DFT results

Q: What does RPA@r²SCAN give for cubic TiNiCuIn (space group F-43m, cubic)?
A: The formation energy is -0.3 eV per atom.

Q: What does hybrid DFT (HSE06) give for hexagonal Cu3Ni (space group P6_3/mmc, hexagonal) (remark: doubtful: it includes the strain energy of another functional's geometry)?
A: The formation energy is 0.1 eV per atom.

Task: estimate the DFT (r2SCAN) result for monoclinic AuSbO2 (space group P2_1/m, monoclinic).
Answer: formation energy -0.8 eV per atom

Q: What does DFT (PBEsol) give for rhombohedral Ca2Rh3Co (space group R-3m, rhombohedral)?
A: The formation energy is -0.3 eV per atom.

Q: What does OFR2 give for cubic ScWF6 (space group Fm-3m, cubic)?
A: The formation energy is -2.7 eV per atom.

Task: estimate the PET-MAD-S 1.6+D3(BJ) (machine-learned potential) result for AlGaTe2 (space group Cm).
Answer: formation energy -0.5 eV per atom

Task: estimate the vdW-DF2 result for trigonal HfMo2O8 (space group P-3m1, trigonal).
Answer: formation energy -2.8 eV per atom

Task: estimate the LDA+SOC result for cubic IrRhCdGa (space group F-43m, cubic).
Answer: formation energy -0.2 eV per atom

Q: What does optB88-vdW give for Pb3Si5 (space group R3m) (remark: doubtful: it includes the strain energy of another functional's geometry)?
A: The formation energy is 0.4 eV per atom.

Q: What does hybrid DFT (HSE06) give for Ag4Au4Ge (space group I4/mmm)?
A: The formation energy is 0.0 eV per atom.

Q: What does OFR2 give for trigonal TiMo3CN3 (space group P3m1, trigonal) (remark: doubtful: it includes the strain energy of another functional's geometry)?
A: The formation energy is -0.8 eV per atom.

Task: estimate the r²SCAN+D3(BJ) result for monoclinic TiSe2Br2 (space group C2/m, monoclinic).
Answer: formation energy -1.1 eV per atom

Task: estimate the DFT (PBEsol) result for In2GaNSb2 (space group P3m1).
Answer: formation energy 0.2 eV per atom

Q: What does PET-OMAD-S (machine-learned potential) give for monoclinic Pb2MgSnSe4 (space group P2/m, monoclinic)?
A: The formation energy is -0.7 eV per atom.

Q: What does rev-vdW-DF2 give for cubic MgIrRhAl (space group F-43m, cubic)?
A: The formation energy is -0.8 eV per atom.

Q: What does MACE-MPA-0 (machine-learned potential) give for ZrIr2In (space group P4/mmm)?
A: The formation energy is -0.5 eV per atom.

Q: What does PET-OMat-S (machine-learned potential) give for orthorhombic PtCuSbS2 (space group Cmc2_1, orthorhombic)?
A: The formation energy is -0.4 eV per atom.

Q: What does mBEEF give for trigonal Ni8LiCu3 (space group P-3m1, trigonal) (remark: doubtful: it includes the strain energy of another functional's geometry)?
A: The formation energy is 0.0 eV per atom.

Task: estimate the hybrid DFT (HSE06) result for BaCaAu2Bi2 (space group P-3m1).
Answer: formation energy -0.8 eV per atom

Task: estimate the HSE06+D3(BJ) result for NbSe2Cl2 (space group C2/m).
Answer: formation energy -1.1 eV per atom

Task: estimate the hybrid DFT (HSE06) result for trigonal Hf3PtZn2 (space group P-3m1, trigonal).
Answer: formation energy -0.4 eV per atom

Q: What does LDA+SOC give for Ta4WRu3 (space group I4/mmm) (remark: doubtful: it includes the strain energy of another functional's geometry)?
A: The formation energy is -0.2 eV per atom.

Task: estimate the PET-OMat-S+D3(BJ) (machine-learned potential) result for monoclinic Ba2MnH7 (space group Cm, monoclinic).
Answer: formation energy -0.4 eV per atom

Task: estimate the hybrid DFT (HSE06) result for tetragonal CaSnO2S (space group P4mm, tetragonal) (remark: doubtful: it includes the strain energy of another functional's geometry).
Answer: formation energy -1.9 eV per atom

Q: What does optB86b-vdW give for monoclinic Ca3Sn2PbSe6 (space group C2/m, monoclinic) (remark: doubtful: it includes the strain energy of another functional's geometry)?
A: The formation energy is -1.3 eV per atom.

Q: What does DFT-LDA give for trigonal Ga2AlBAs4 (space group P3m1, trigonal)?
A: The formation energy is -0.1 eV per atom.

Q: What does DFT (PBEsol) give for monoclinic Lu3Bi2SbO6 (space group C2/m, monoclinic)?
A: The formation energy is -2.4 eV per atom.

Q: What does DFT (PBEsol) give for tetragonal CsCdAs (space group P4/nmm, tetragonal)?
A: The formation energy is -0.4 eV per atom.

Q: What does PET-OMat-S (machine-learned potential) give for rhombohedral BaCuGa2 (space group R-3m, rhombohedral)?
A: The formation energy is -0.3 eV per atom.

Task: estimate the r²SCAN+SOC result for In5B2Sb3As4 (space group R3m) (remark: doubtful: it includes the strain energy of another functional's geometry).
Answer: formation energy 0.1 eV per atom

Q: What does DFT (r2SCAN) give for tetragonal Sc3MgIn2 (space group P4/mmm, tetragonal)?
A: The formation energy is -0.4 eV per atom.

Task: estimate the DFT (PBEsol) result for monoclinic PbNb2O6 (space group C2/m, monoclinic).
Answer: formation energy -2.4 eV per atom